{"compound": "LaRuGeSi2", "space_group": "I4mm", "method": "r2SCAN meta-GGA", "states at the Fermi level per eV per atom of its element (La 5d)": 0.28, "states at the Fermi level per eV per atom of its element (La 4f)": 0.10, "states at the Fermi level per eV per atom of its element (Ru 4d)": 0.55, "states at the Fermi level per eV per atom of its element (Ge 4s)": 0.024, "states at the Fermi level per eV per atom of its element (Ge 4p)": 0.27, "states at the Fermi level per eV per atom of its element (Si 3p)": 0.19}
{"compound": "TlMnVS3", "space_group": "Cmcm", "method": "r2SCAN meta-GGA", "electron mass (along c) [m_e]": 0.64, "electron mass (along a) [m_e]": 1.5, "electron mass (along b) [m_e]": 19}
{"compound": "LaCoZn2", "space_group": "Cmcm", "method": "r2SCAN meta-GGA", "states at the Fermi level [per eV per atom]": 0.46}
{"compound": "Y4Pt5Cu", "space_group": "C2/m", "method": "r2SCAN meta-GGA", "unscreened plasma energy of free electrons [eV]": 3.30, "least unscreened plasma energy over polarisations [eV]": 2.71, "lowest plasmon [eV]": 12.63, "sunlight absorbed by an opaque piece [%]": 42, "daylight through a 10 nm film [%]": 29, "width of hyperbolic range [eV]": 0.00}